r2SCAN+rVV10 run on (31-40) 180° domain wall in wurtzite GaN, IDB* model, kink interval 3½ cells, step mechanism: kink motion, biaxial strain (in the plane perpendicular to the polarization axis): +1% finished: average gallium bond length within a domain = 1.954 Å, Ga mean bond length (domain wall) = 1.949 Å, mean bond length of Ga at the moving wall's transition state = 1.946 Å